low-density amorphous InGaZnO<sub>4</sub> (5.24 g/cm³), O atom (bonded to 1 In, 1 Ga and 1 Zn; 3.37 Å from the defect) at an O vacancy (charge +2; the missing O was bonded to 2 Ga and 1 Zn; nearest metals Zn at 1.7 Å, Ga at 2.6 Å, Ga at 2.8 Å, Ga at 3.6 Å and Ga at 3.7 Å); HSE06 on r2SCAN geometries (remark: such values missed their lab check; a learned potential made the glass; includes a lasting rearrangement of the glass); C_Q(¹⁷O): 5.22 MHz
amorphous In-Ga-Zn-O (In:Ga:Zn = 1:2:1), O atom (neighbours Ga at 1.86 Å (which has 5 O), Zn at 1.88 Å (4 O), In at 2.20 Å (5 O); 3.08 Å from the defect) at an O vacancy (charge 0; the missing O was bonded to 3 In; nearest metals In at 1.8 Å, In at 2.0 Å, In at 2.6 Å, Ga at 3.4 Å and Ga at 4.0 Å); HSE06 on r2SCAN geometries (remark: such values missed their lab check; a learned potential made the glass; includes a lasting rearrangement of the glass); C_Q(¹⁷O): 3.91 MHz; quadrupole asymmetry parameter η: 0.83
amorphous In<sub>2</sub>O<sub>3</sub> (a-In<sub>2</sub>O<sub>3</sub>), O atom (bonded to 4 In; 3.04 Å from the defect) at interstitial H (charge -1; as H on metal; nearest metals In at 1.9 Å, In at 2.0 Å, In at 2.8 Å, In at 2.8 Å and In at 3.1 Å); LAK on r2SCAN geometries (remark: such values missed their lab check; a learned potential made the glass; usually not the lowest form at this charge; includes a lasting rearrangement of the glass); C_Q(¹⁷O): -2.11 MHz
amorphous In-Ga-Zn-O (In:Ga:Zn = 2:1:2), O atom (bonded to 2 Ga and 1 Zn; 3.55 Å from the defect) at an O vacancy (charge 0; the missing O was bonded to 1 In and 2 Ga; nearest metals Ga at 1.6 Å, Ga at 1.6 Å, In at 2.7 Å, Ga at 3.2 Å and Zn at 3.3 Å); HSE06 on r2SCAN geometries (remark: such values missed their lab check; a learned potential made the glass); C_Q(¹⁷O): 4.76 MHz
a-InZnO (In:Zn = 2:1), O atom (bonded to 2 In and 1 Zn at 1.99 to 2.05 Å), defect-free, quenched sample 1; r2SCAN with semicore states (remark: such values missed their lab check; a learned potential made the glass); C_Q(¹⁷O): 4.63 MHz
a-InGaO (In:Ga = 3:1), O atom (bonded to 2 In and 1 Ga; 2.78 Å from the defect) at an O vacancy (charge +2; the missing O was bonded to 4 In; nearest metals In at 2.3 Å, In at 2.3 Å, In at 2.5 Å, In at 3.0 Å and In at 3.2 Å); r²SCAN (remark: such values missed their lab check; a learned potential made the glass; includes a lasting rearrangement of the glass); C_Q(¹⁷O): 5.41 MHz; quadrupole asymmetry parameter η: 0.28
amorphous In-Ga-Zn-O (In:Ga:Zn = 2:1:1), O atom (bonded to 3 In and 1 Zn; 2.50 Å from the defect) at interstitial H (charge -1; as H on metal; nearest metals In at 1.8 Å, Zn at 2.0 Å, In at 2.8 Å, In at 2.9 Å and Ga at 2.9 Å); HSE06 on r2SCAN geometries (remark: such values missed their lab check; a learned potential made the glass; usually not the lowest form at this charge); C_Q(¹⁷O): -2.74 MHz
a-InZnO (In:Zn = 1:1), O atom (bonded to 3 In and 1 Zn; to 2 In and 1 Zn without the defect; 2.63 Å from the defect) at interstitial H (charge -1; as H on metal; nearest metals Zn at 1.6 Å, Zn at 1.8 Å, In at 2.6 Å, In at 2.8 Å and Zn at 3.2 Å); HSE06 on r2SCAN geometries (remark: such values missed their lab check; a learned potential made the glass; usually not the lowest form at this charge; includes a lasting rearrangement of the glass); C_Q(¹⁷O): -2.30 MHz
amorphous In-Ga-Zn oxide (In:Ga:Zn = 3:1:1), O atom (bonded to 4 In; 3.91 Å from the defect) at interstitial H (charge +1; as a hydroxyl; nearest metals In at 2.4 Å, In at 2.5 Å, In at 2.6 Å, Ga at 3.1 Å and In at 3.1 Å); r²SCAN (remark: such values missed their lab check; a learned potential made the glass); C_Q(¹⁷O): 1.32 MHz; quadrupole asymmetry parameter η: 0.73
amorphous In-Ga-Zn-O (In:Ga:Zn = 5:1:6), O atom (bonded to 2 In and 2 Zn; 3.01 Å from the defect) at interstitial H (charge -1; as H on metal; nearest metals In at 1.8 Å, Zn at 2.2 Å, Zn at 2.5 Å, Zn at 3.2 Å and In at 3.3 Å); HSE06 on r2SCAN geometries (remark: such values missed their lab check; a learned potential made the glass; usually not the lowest form at this charge); C_Q(¹⁷O): 2.80 MHz
amorphous Ga<sub>2</sub>O<sub>3</sub> (a-Ga<sub>2</sub>O<sub>3</sub>), O atom (bonded to 3 Ga; 2.53 Å from the defect) at interstitial H (charge +1; as a hydroxyl; nearest metals Ga at 2.3 Å, Ga at 2.3 Å, Ga at 2.8 Å, Ga at 2.8 Å and Ga at 3.2 Å); LAK on r2SCAN geometries (remark: such values missed their lab check; a learned potential made the glass); C_Q(¹⁷O): 6.30 MHz
a-InZnO (In:Zn = 1:3), O atom (bonded to 4 Zn at 1.98 to 2.02 Å), defect-free, quenched sample 1; LAK on r2SCAN geometries (remark: such values missed their lab check; a learned potential made the glass); C_Q(¹⁷O): -2.26 MHz
amorphous In-Ga-Zn-O (In:Ga:Zn = 1:3:6), O atom (bonded to 1 In and 3 Zn at 1.95 to 2.07 Å), defect-free, quenched sample 1; r2SCAN with semicore states (remark: such values missed their lab check; a learned potential made the glass); C_Q(¹⁷O): -3.54 MHz
amorphous In-Ga-Zn-O (In:Ga:Zn = 5:1:3), O atom (bonded to 3 In at 2.06 to 2.18 Å), defect-free, quenched sample 3; LAK on r2SCAN geometries (remark: such values missed their lab check; a learned potential made the glass); C_Q(¹⁷O): 4.42 MHz
a-GaZnO (Ga:Zn = 1:5), O atom (bonded to 4 Zn; 3.57 Å from the defect) (the higher in coupling of 2 such) at an O vacancy (charge 0; the missing O was bonded to 4 Zn; nearest metals Zn at 1.5 Å, Zn at 1.7 Å, Zn at 2.0 Å, Zn at 2.1 Å and Zn at 2.8 Å); r²SCAN (remark: such values missed their lab check; a learned potential made the glass); C_Q(¹⁷O): 0.81 MHz; quadrupole asymmetry parameter η: 0.69
amorphous In-Ga-Zn-O (In:Ga:Zn = 1:3:2), O atom (bonded to 2 Ga and 1 Zn; 3.20 Å from the defect) at interstitial H (charge -1; as H on metal; nearest metals Zn at 1.6 Å, Ga at 1.8 Å, Zn at 2.8 Å, Zn at 2.9 Å and Ga at 2.9 Å); LAK on r2SCAN geometries (remark: such values missed their lab check; a learned potential made the glass; usually not the lowest form at this charge); C_Q(¹⁷O): 4.99 MHz